Calculated properties

When a Cl atom (in ClH2Si; bonded to Si, and to La of the surface) of reacted SiH2Cl2 (split into ClH2Si (on La and O) and Cl (on La)) on clean h-La$_2$O$_3$(0001) surface (coverage 0.83 per nm²) is calculated with r²SCAN ΔSCF on r²SCAN+rVV10 geometries (remark: not checked against measurements; other products may be lower), the initial-state contribution to the Cl 2p3/2 core-level shift relative to Cl bonded to Si in gas-phase SiH$_2$Cl$_2$ is -0.81 eV. When Pt substituting for Mg in cubic Mg$_3$CdTe$_4$ (P$\bar{4}$3m) (an ordered alloy) is calculated with DD-RSH-CAM, the ZPL for capture of a valence-band hole (initial charge state -1) is 1.80 eV, the Franck–Condon relaxation energy on hole trapping by the -1 charge state is 0.31 eV, the average vibrational quantum for hole capture by a center of charge -1 is 19 meV, the Huang–Rhys factor (lower bound) for hole capture in the -1 charge state is 16.9, the classical nonradiative hole-trapping barrier (defect charge -1 before capture) is 1.77 eV and the E$_{em}$ (radiative h⁺ capture, initial charge -1) is 1.49 eV. When B substituting for Ga paired with Mg substituting for Ga in wurtzite gallium nitride (charge 0, spin 1/2, about C1 symmetry) is calculated with DD-PBE0 on HSE06 geometries, the total spin population on the B atoms is 0.00 electrons, the total spin population on the Ga atoms is -0.01 electrons, the total spin population on the Mg atoms is 0.00 electrons and the total spin population on the N atoms is 1.01 electrons. When V$_{Ta}$-mediated Ni$_{Ta}$ diffusion in WC-type tantalum nitride (path: the lowest for long-range travel within one plane) is calculated with RPBE (remark: a rival form or path lies close; not checked against measurements), the lowest principal value of the migration dipole tensor, P$_{saddle}$ − ⟨P$_{ground}$⟩ with the ground state averaged over its orientations (positive when it dilates the lattice) is -7.5 eV, the intermediate principal value of the saddle-point elastic dipole tensor relative to the orientation-averaged ground state (positive = expansive) is 1.8 eV and the highest principal value of the activation elastic dipole tensor (saddle point minus orientation-averaged ground state, positive for expansion) is 13.8 eV. We ran r²SCAN on HSE06 geometries on Al substituting for Si paired with Al substituting for Si in sinoite (disilicon dinitride oxide) (charge 0, spin 1, about C1 symmetry, nucleus: N with 1 Si at 1.73 Å and 2 Al at 1.86 to 1.87 Å, with the most spin) and found that its ¹⁴N NQCC is 5.09 MHz and its spin density integrated over the atom's Voronoi cell is 0.780 electrons. When C substituting for O, with H added, near the a-Al$_2$O$_3$/a-InGaZn$_4$O$_7$ interface (1.9 Å into the amorphous InGaZn4O7 from interface 1) is calculated with TASK (remark: one site in one model; a metastable level in HSE06; the glass itself may hold the carrier; the passivant doesn't stay bonded at the defect; includes a wider rearrangement of the stack; the same calculation in HSE06 missed its lab check), the ε(+4/+3) − E$_{VBM}$, a-InGaZn$_4$O$_7$ is 0.58 eV and the ε(+1/0) − E$_{VBM}$, a-InGaZn$_4$O$_7$ is 0.86 eV. When the reaction Ru(cod)(CO)3* → Ru(CO)3* + cod* on Ru(0001) precovered with 1.3 cod per nm² (1.59 nm² cell, cod: 1,5-cyclooctadiene) is calculated with optB88-vdW//rev-vdW-DF2 (remark: the same calculation in rev-vdW-DF2 missed its lab check on clean surfaces' barriers; an adsorbed state may be short-lived; only an estimate, as no saddle converged), the transition-state energy relative to the adsorbed reactant is 2.83 eV. We ran HSE06 on a single oxygen vacancy near the interface between (100)-oriented orthorhombic HfO$_2$ and the amorphous SiO$_2$ beneath it (4.5 Å into the orthorhombic HfO2 from interface 1, at a site bonded to 3 Hf) (remark: one site in one model) and found that its net magnetic moment (spin only) in charge state +2 is 0.00 Bohr magnetons and its d(Hf–Hf), shortest across the vacancy in the +2 charge state is 3.84 Å. When Al substituting for Sn paired with In substituting for Sn in rutile tin dioxide (P4$_2$/mnm) (charge -1, spin 1/2, about Cs symmetry, nucleus: Sn with 6 O at 2.02 to 2.11 Å, 3.72 Å from the atom with the most spin) is calculated with HSE06 (remark: the isotropic part lacks core polarization), the isotropic ¹¹⁹Sn hyperfine coupling constant A$_{iso}$ is 16.1 MHz and the ¹¹⁹Sn dipolar hyperfine coupling T (A∥ = a$_{iso}$ + 2T) is -0.41 MHz. When an O atom (neighbours Ga at 1.91 Å (which has 5 O), Zn at 2.01 Å (4 O), Zn at 2.03 Å (4 O), Zn at 2.19 Å (5 O)) in amorphous InGaZnO$_4$ with a low mass density of 5.53 g cm⁻³ (defect-free, quenched sample 5, 1 eV broadening, energy scale calibrated to ZnO's measured peak) is calculated with r²SCAN with a full core hole (remark: not checked against measurements; a learned potential made the glass), the X-ray absorption cross-section σ at O K-edge peak 1 of 4 is 1.15 Mb, the O K-edge XAS peak cross-section (peak 2 of 4) is 0.96 Mb, the O K-edge absorption cross section at the 3rd of 4 peaks is 0.53 Mb and the σ$_{abs}$ at the 4th of 4 O K-edge maxima is 0.40 Mb. We ran transition-state theory on PBEsol with r²SCAN+rVV10's prefactor on a single Pt adatom on monolayer WSe$_2$ under 3% of biaxial tension (remark: the same calculation in r2SCAN+rVV10 missed its lab check on barriers) and found that its single-path hopping rate in the most favorable direction at 25 °C is 0.094 s⁻¹, its single-path hopping rate in the most favorable direction at 100 °C is 53 s⁻¹, its single-path hopping rate in the most favorable direction at 250 °C is 71000 s⁻¹ and its single-path hopping rate in the most favorable direction at 400 °C is 3.9e+06 s⁻¹. When one Al adatom on Al(111) with substitutional Ga at x = 0.25 in the first atomic layer is calculated with transition-state theory on RPBE with r²SCAN+rVV10's prefactor (remark: not checked against measurements; the added element's arrangement is assumed; the prefactor is assumed, and may be tenfold off), the rate constant k$_{ex}$(25 °C) per path for exchange with a surface atom is 1.9e+07 s⁻¹, the rate constant k$_{ex}$(100 °C) per path for exchange with a surface atom is 2.1e+08 s⁻¹, the rate constant k$_{ex}$(250 °C) per path for exchange with a surface atom is 3.3e+09 s⁻¹ and the rate constant k$_{ex}$(400 °C) per path for exchange with a surface atom is 1.5e+10 s⁻¹. We ran LAK ΔSCF on r²SCAN geometries on an Al atom (bonded to 3 O at 1.81 to 1.83 Å and 1 Mo at 2.70 Å; 2.3 Å into the amorphous Al2O3 from the electrode's outer plane) in a stack of Mo(110)/a-Al$_2$O$_3$/Mo(110) (remark: atoms' shifts narrowly missed their lab check; one small model of the interface; the stack has a lower, rebuilt form; the shift's zero is unsure by a few tenths of an eV; the frozen core made Al's shifts 12% off in test molecules) and found that its Al 2p core-level shift with respect to the mean binding energy in a-Al$_2$O$_3$ 3–5.5 Å from the metal is -1.37 eV. We ran r²SCAN molecular dynamics on one impact of a neutral 25 eV Ar atom on α-cristobalite SiO$_2$(101), 4.9 ≡Si–OH per nm² (incident along the normal, on a line that passes 0.60 Å from H 0.1 Å above the top and 1.31 Å from O 0.3 Å below the top, slab at 0 K, at the moment of the greatest force on the projectile) (remark: one trajectory, not a mean) and found that its force acting on the projectile is 13.5 eV/Å, its nearest-neighbour projectile–H separation d$_{NN}$ is 1.71 Å and its projectile position along the inward surface normal, with the highest host atom as zero is -0.79 Å. When an In atom (bonded to 5 O; 3.53 Å from the defect) at an O vacancy (charge +2; the missing O was bonded to 4 In; nearest metals In at 2.4 Å, In at 2.4 Å, In at 2.6 Å, In at 2.7 Å and Ga at 3.3 Å) in amorphous oxide with a metal composition of In:Ga:Zn = 3:2:1 is calculated with HSE06 on r²SCAN geometries (remark: such values missed their lab check, which had only other elements; a learned potential made the glass; includes a lasting rearrangement of the glass), the ¹¹⁵In quadrupolar coupling constant C_Q is -160 MHz. We ran ωB97M-V/SMD//B3LYP-D4 on the intermediate in aqueous Br₂ oxidation of the Al-P bond in the AlCl₂(H₂O)-PH₂ AlP cluster model (3 further explicit waters, etchant at 1 mol/L, multistep oxidation; at this point: with the bond whole and no new group other than water on the metal after the oxidant has split) and found that its WBI of the Al–P bond to the leaving group is 0.42, its intrinsic atomic orbital (IAO) charge on the Al center is 1.12 e and its q$_{IAO}$(leaving P) is 0.38 e. We ran HSE06 on N on O's site in monoclinic ZrO2 (P21/c) (on the O site with 3 Zr neighbours at a mean 2.09 Å, net spin 1 μB at charge +4 and 0 μB at charge +3, in a metastable form at charge +3) (remark: it has rearranged away from the named sites; one charge is never the lowest (negative U); the host also self-traps holes; such energies were too low in their lab check) and found that its vertical transition energy for radiative hole capture, initial charge state +3 is 0.10 eV and its vertical photoionization energy for hole emission from charge state +4 is 3.62 eV. We ran r²SCAN+rVV10 on a single Ir adatom on Os(0001) and found that its nearest-neighbour distance to Os at the preferred adsorption site is 2.43 Å, its adatom height at the lowest-energy site, relative to the outermost atom of the clean surface is 1.77 Å, its Bader charge at the most stable site is -0.33 e, its Hirshfeld spin moment (absolute value) of the adsorbed atom at its global-minimum adsorption site is 0.00 Bohr magnetons and its hcp-hollow energy minus fcc-hollow energy is -0.454 eV. We ran r²SCAN+rVV10 on the reaction O-SiH(NMe2)2* + H2O → O-SiH(NMe2)(OH)* + HNMe2 (co-reactant's ligand exchange; following O-H* + SiH(NMe2)3 → O-SiH(NMe2)2* + HNMe2; the grafted Si is bonded to one O of the surface) on hydroxylated monoclinic HfO2(-111), with 2.3 terminal OH and 2.3 bridging OH per nm² (1.31 nm² cell) (remark: charges from the smooth valence density) and found that its net Bader charge of the reacting Si at the TS is 3.04 e, its net Bader charge of the reacting N at the TS is -1.42 e, its net Bader charge of the reacting O at the TS is -1.34 e and its net Bader charge of the reacting H at the TS is 0.58 e. When an ordered monolayer of the phosphonic acid C6H6F9O3P (R-PO(OH)2 → RPO3H* + ½ H2, R = 1H,1H,2H,2H-perfluorohexyl) on clean TiN(100) surface (2.8 molecules per nm², 1 per cell) is calculated with optB88-vdW on rev-vdW-DF2 geometries (remark: this kind of calculation missed its lab check; such changes were mostly too negative; noisy by about 0.05 eV), the change in work function after coating (Δφ) is 0.54 eV. When B substituting for Si paired with O in an interstitial position in 4H-silicon carbide (P6$_3$mc) (4H polytype, charge -1, Cs symmetry, local vibrational mode: the highest of 5, shared by the defect's O and B) is calculated with HSE06 at r²SCAN's lattice, the ω$_{harm}$ is 1278 cm⁻¹. We ran r²SCAN on an O atom (bonded to 3 In and 1 Ga at 2.05 to 2.23 Å) in amorphous oxide with a metal composition of In:Ga:Zn = 2:1:1 (defect-free, quenched sample 8) (remark: such values missed their lab check; a learned potential made the glass) and found that its C_Q (e²qQ/h) of ¹⁷O is 3.06 MHz and its quadrupolar asymmetry is 0.46. We ran harmonic transition-state theory on optB88-vdW//rev-vdW-DF2 on the reaction Rh(C2H4)(acac)* → Rh(acac)* + C2H4* on Rh(100) (acac: acetylacetonate) (remark: the same calculation in rev-vdW-DF2 missed its lab check on barriers) and found that its log10 k$_{fwd}$ (s⁻¹) at 200 °C is 6.6, its log10 k$_{fwd}$ (s⁻¹) at 300 °C is 7.7, its log10 k$_{fwd}$ (s⁻¹) at 400 °C is 8.4 and its log10 of the reverse rate constant in s⁻¹ at 300 °C, per site at unit coverages is 8.8. When an O atom (bonded to 3 Ga; 3.44 Å from the defect) at an O vacancy (charge 0; the missing O was bonded to 3 Ga; nearest metals Ga at 1.4 Å, Ga at 1.6 Å, Ga at 2.6 Å, Ga at 3.3 Å and Ga at 3.3 Å) in amorphous Ga-Zn oxide (Ga:Zn = 5:1) is calculated with HSE06 on r²SCAN geometries (remark: such values missed their lab check; a learned potential made the glass; includes a lasting rearrangement of the glass), the C_Q (e²qQ/h) of ¹⁷O is 4.36 MHz. When an O atom (of a hydroxyl; neighbours In at 2.22 Å (which has 6 O), In at 2.24 Å (7 O), In at 2.35 Å (6 O); H at 0.984 Å; 0.98 Å from the defect) at interstitial H (charge +1; as a hydroxyl; nearest metals Ga at 2.4 Å, In at 2.6 Å, In at 2.7 Å, In at 2.9 Å and Ga at 3.1 Å) in amorphous In-Ga mixed oxide with a molar In-to-Ga ratio of 1:2 (1 eV broadening, energy scale calibrated to ZnO's measured peak) is calculated with r²SCAN with a full core hole (remark: such values missed their lab check; a learned potential made the glass), the leading-edge position of the O K-edge XAS at σ$_{abs}$ = 0.25 Mb is 533.25 eV, the center of gravity of the O K-edge absorption from 528 to 548 eV is 539.46 eV, the position of the 1st of 4 absorption peaks at the O K edge is 534.5 eV, the energy position of oxygen K-edge XANES peak 2 of 4 is 536.3 eV, the O K-edge XANES peak position (peak 3 of 4) is 539.2 eV and the energy of the 4th of 4 peaks in the oxygen K-edge X-ray absorption spectrum is 545.3 eV. We ran r²SCAN on Zn substituting for Al paired with H in an interstitial position in alpha-alumina (net spin 2 μB at charge +2 and 1 μB at charge +1) (remark: it has rearranged away from the named sites; one charge would lose its carrier to a band; such values missed their lab check) and found that its ΔE$_{rel}$ at q = +1, initial geometry q = +2 is 1.10 eV. We ran harmonic transition-state theory on rev-vdW-DF2 on CCHCHC(O)CCHCHC* → CCHCHCO* + CCHCHC* on Pt(111) (remark: this method missed its lab check on barriers) and found that its log10 k$_{fwd}$ (s⁻¹) at 200 °C is 4.1, its log10 k$_{fwd}$ (s⁻¹) at 300 °C is 5.7, its log10 k$_{fwd}$ (s⁻¹) at 400 °C is 6.8 and its log10 of the reverse rate constant in s⁻¹ at 300 °C, per site at unit coverages is 0.6. We ran PBEsol ΔSCF on r²SCAN+rVV10 geometries on a surface F atom (bonded to Al, and to In of the adsorbate; 0.1 Å below the adsorbate-free surface's top heavy atom; one of 2 alike) beside reacted InMe3 (split into C2H6In (on Al and F) and CH3 (on Al)) on AlN(0001), with three F for every four top Al atoms (coverage 1.00 per nm²) (remark: its lab check passed, but had no case like this; the slab has an unscreened polarization field; the slab's own field lowers the top's lines by roughly 0.55 eV against the substrate's; other products may be lower) and found that its BE(F 1s) relative to E$_{vac}$ of the surface prior to adsorption (single-line experimental calibration) is 691.77 eV. We ran ωB97M-V//r²SCAN+rVV10 on N$_2$O on fluorinated bixbyite Y$_2$O$_3$(111) (3.1 bridging F/nm²) (coverage 0.52 per nm², intact) (remark: not checked against measurements) and found that its electronic adsorption energy ΔE$_{ads}$, exothermic negative is -0.51 eV. We ran r²SCAN+rVV10 on a T-phase (P4mm) PbZr$_{0.5}$Ti$_{0.5}$O$_3$ (001) layer between two grounded V (001) contacts (17 cation planes thick, ending in (Zr,Ti)O2, ordered alloy, bcc V strained to fit the film, abrupt single-domain model) (remark: not checked against measurements; the electrode is strained by up to 5.3%; carriers spilled into the film in r2SCAN+rVV10, so barriers and fields reflect a pinned band edge, not the interface) and found that its fraction of the bulk out-of-plane polarization retained at the center of the film is 98 %. When an O atom (bonded to 4 In and 1 Ga at 2.09 to 2.54 Å) in amorphous oxide with a metal composition of In:Ga:Zn = 4:1:1 (defect-free, quenched sample 5) is calculated with HSE06 on r²SCAN geometries (remark: such values missed their lab check; a learned potential made the glass), the C_Q (e²qQ/h) of ¹⁷O is -2.12 MHz. We ran r²SCAN+rVV10 on the band of the rock of CH3 bonded to C (mixed with the twist of CH2 bonded to C and S; the higher in wavenumber of 2 such; one mode per cell) at the reacting site after the step EtSH → SEt* + H* (EtSH dissociates at a bond to H) on bare W(110) surface (1.1 nm² cell) (remark: the product may have lower forms) and found that its contribution of the assigned motion to the band is 41 %.